{"compound": "ErPtFeGe2", "space_group": "P21/m, #11", "method": "DFT-PBE", "ΔE_f [eV atom⁻¹]": -0.64}